Ag2MgGeS4 (space group I-4), n-type carriers by HSE06 + SOC → maximum PF/τ at 300 K 1.9 ×10¹⁰ W/(m K² s), maximum PF/τ at 600 K 5.2 ×10¹⁰ W/(m K² s), maximum PF/τ at 900 K 13 ×10¹⁰ W/(m K² s)
cristobalite-like GeSe2 (space group I-42d), n-type carriers by HSE06 + SOC → (S²σ/τ)_max at T = 600 K subject to abs(S) ≥ 100 μV/K 20 ×10¹⁰ W/(m K² s)